According to GGA-PBE, orthorhombic CsCu$_{2}$Cl$_{3}$ [Cmcm] (under biaxial strain of +3% in the (001) plane) has a hole mass (harmonic mean over directions) of 3.825 m_e.